optB88-vdW//r²SCAN+rVV10 gives the reaction SiMe3(NMe2) → SiMe3* + NMe2* (SiMe3(NMe2) = (dimethylamino)trimethylsilane) on bare tetragonal W2N(001), of the β-Mo2N type (1.46 nm² cell) (remark: not checked against measurements; its electronic state is in doubt; the slab has a lower form) a ΔEr for forming the adsorbed products from the non-interacting reactants of -1.42 eV.
RPBE//rev-vdW-DF2 predicts that the bond scission of adsorbed Zn(C2H5)F that gives Zn(C2H5)* and F* on ruthenium (0001) (remark: this method puts whole depositions too far uphill) has a reaction energy at infinite separation of the adsorbed species of -0.21 eV.
r²SCAN+rVV10 gives the reaction Hf-O + NH3 → Hf-NH2 + H-O of one molecule with one Hf-O bond in HfSiO4 in non-crystalline form (minimum over the sampled bonds of this type) (remark: this method missed its lab check on reaction energies; a learned potential made the glass; the search is unsure in glasses with a metal; the attacked bond doesn't fully break) a ΔE_rxn (vs. free molecule + empty glass, negative = favourable) of -1.11 eV.
ωB97M-V//r²SCAN+rVV10 gives the ligand transfer F* + Hacac → acac* + HF, which hands acac to a top Al atom (originally bonded to 3 O and 3 F) on F-terminated α-Al2O3(0001) (15.3 F/nm²) (1.37 nm² surface cell) (remark: not checked against measurements; a surface atom is also pulled from its site) a reaction energy to the adsorbed products, referenced to the separated reactants, excluding desorption of 1.45 eV.
RPBE//rev-vdW-DF2 gives the surface reaction Al(N(CH3)2)F(ads) → Al(N(CH3)2)(ads) + F(ads) on RuAl(100) with Al termination (remark: this method puts whole depositions too far uphill) a reaction energy at infinite separation of the adsorbed species of 0.18 eV.
rev-vdW-DF2//r²SCAN+rVV10 gives the reaction Cl* + H* → HCl(g) (recombinative desorption) at neighbouring atoms of two dimers in one row (Si-Cl and C-H) on otherwise bare Si(001)-(2×1) (2.36 nm² surface cell) (remark: not checked against measurements; a state with two lone dangling bonds may have a lower, spin-polarized form; other bonds change too; the surface rearranged as it relaxed) a ΔE_rxn (separated products) of 2.48 eV, a reaction energy, final state = products on the surface before desorption of 2.19 eV and an energy needed to release the adsorbed product into the gas phase of 0.29 eV.
r²SCAN+rVV10 gives the reaction MoCl5 → MoCl4* + Cl* at a full inhibitor layer of acetic acid (bound by AcOH + OH* → C2H3O2* + H2O; 4.5 per nm²) on hydroxylated ZrO2(-111) in the monoclinic phase, with 4.5 bridging OH/nm² (1.33 nm² supercell) (remark: not checked against measurements; a surface atom is drawn up, over an unknown barrier; other bonds change too) a ΔEr for forming the adsorbed products from the non-interacting reactants of -1.55 eV.
r²SCAN+rVV10 predicts that the etch step *TiCl2 + *O + HF(g) + HF(g) → *TiCl2-F + *O-H + HF(g) (HF splitting its H-F bond over TiCl2 and O, with a second HF as the proton's relay) on chlorinated (110) surface of rutile TiO2 bearing 2.6 Cl/nm² at terminal sites and 2.6 Cl/nm² at bridging sites (initial bond lengths of one Ti at the site: Ti–O 1.83, 1.84, 1.96, 2.01 Å and Ti–Cl 2.47, 2.50 Å, 1.15 nm² cell) (remark: not checked against measurements; includes the strain of a crowded layer; other bonds change too; sensitive to the slab's thickness; the product isn't quite the equation's) has a reaction energy ΔE = E(separated products) − E(separated reactants) of -0.64 eV, a reaction energy to the adsorbed products, referenced to the separated reactants, excluding desorption of -1.74 eV and an energy of the desorbed gaseous product relative to its adsorbed state of 1.10 eV.